Simulation summary

With r²SCAN, we obtain for Mg on Si's site next to Si on C's site in 4H-SiC (space group P63mc) (4H polytype, charge +3, Cs symmetry, local vibrational mode: the 3rd highest of 4, mostly of atoms other than the defect's Si, in a phonon gap) a fraction of the mode's kinetic energy on a C atom 1.97 Å from the defect's Si atom of 0.50, a fraction of the mode's kinetic energy on a C atom 1.83 Å from the defect's Si atom of 0.09, a fraction of the mode's kinetic energy on one Si atom 2.44 Å from the defect Si (larger fraction of 2 such atoms) of 0.09, a fraction of the mode's kinetic energy on a Si atom 2.44 Å from the defect Si (smaller fraction of 2 such atoms) of 0.07 and a fraction of the mode's kinetic energy on a C atom 1.82 Å from the defect's Si atom of 0.06.